ωB97M-V/SMD//B3LYP-D4 gives the reaction of H3PO4 with HfF3–OHf(OH)3 (model compound for HfO2) that cleaves the Hf–O linkage in aqueous solution (1 M etchant, 3 more waters treated explicitly, bond from the metal to the incoming group forms first) (remark: this method missed its lab check; includes the metal's uptake of water; the metal may hold too few waters; forms with a further bridge, which can be much lower, were left out) an electronic energy of the reactant complex relative to the separated reactants of -194.5 kJ/mol, an electronic energy of the first transition state relative to the separated reactants (Hf-O forms) of -197.9 kJ/mol, an electronic energy of the first intermediate relative to the separated reactants (with the bond whole and a new group other than water on the metal) of -245.2 kJ/mol, an electronic energy of the second transition state relative to the separated reactants (H transfer) of -226.3 kJ/mol, an electronic energy of the second intermediate relative to the separated reactants (with the bond whole and a new group other than water on the metal) of -262.7 kJ/mol and an electronic energy of the third transition state relative to the separated reactants (Hf-O breaks) of -202.9 kJ/mol.